YGaN2 [P3m1] (+1.2% biaxial strain in the (0001) plane) was studied in GGA-PBEsol, where its frequency of the lowest Γ-point optical mode (negative values denote imaginary frequencies) equals 123.8 1/cm. Within CHGNet 0.3.0 (machine-learned potential), WMoO6 [Fm-3m] is found to have an atomic volume of 14.3 Å³/atom.